First-principles data

According to LAK on r2SCAN geometries, a Zn atom (bonded to 4 O; 3.51 Å from the defect) at an O vacancy holding one H (charge -1; as H on metal; the missing O was bonded to 2 In, 1 Ga and 1 Zn; nearest metals In at 1.8 Å, In at 1.9 Å, In at 2.7 Å, In at 3.3 Å and Ga at 3.6 Å) in amorphous In-Ga-Zn oxide (In:Ga:Zn = 5:1:3) (remark: such values missed their lab check; a learned potential made the glass; it may ionize in a larger cell; metals trap two of the electrons, and in HSE06 such forms are almost never as stable as charge +1) has a ⁶⁷Zn quadrupolar coupling constant C_Q of 11.9 MHz.

At the HSE06 on r2SCAN geometries level, a Zn atom (bonded to 5 O at 1.95 to 2.43 Å) in melt-quenched amorphous InGaZnO4 (quench rate 270 K/ps) (defect-free, melt-quenched sample 4) (remark: such values missed their lab check; a learned potential made the glass) shows a ⁶⁷Zn quadrupolar coupling constant C_Q of -22.4 MHz.